DFT results

Crystal; Symmetry; Case; Method; Average isomer shift relative to Ir metal [mm/s]
La₆Ir₃Sn; P2₁/m; Mössbauer hyperfine parameters of 193Ir; r2SCAN; 3.43
Zr2TiIr3; Immm; 193Ir Mössbauer spectrum; r2SCAN; 1.56
CoIr4Ga5; P4/mmm; 193Ir Mössbauer spectrum; r2SCAN; -1.16
Sr₂Ir₄Sn₃Sb; P4̄m2; Mössbauer hyperfine parameters of 193Ir; r2SCAN; -0.26
Sc3HfIr2; Pmc21; 193Ir Mössbauer spectrum; r2SCAN; 2.63
YTaIr2Sb2; Pmn21; 193Ir Mössbauer spectrum; r2SCAN; 0.39
Zr₂FeIr₉; P4/mmm; Mössbauer hyperfine parameters of 193Ir; r2SCAN; 0.51
Nb₂CoIrGe₂; Pm; Mössbauer hyperfine parameters of 193Ir; r2SCAN; 1.35
ReIr₂; Cmcm; Mössbauer hyperfine parameters of 193Ir; r2SCAN; 0.37
Mg₂TiIr₅Si₂; P4/mbm; Mössbauer hyperfine parameters of 193Ir; r2SCAN; 0.10
Ca2Ir3Al9; Cmcm; 193Ir Mössbauer spectrum; r2SCAN; 0.58
Ir₂Zn₃Sn₂; P6₃/mmc; Mössbauer hyperfine parameters of 193Ir; r2SCAN; 0.15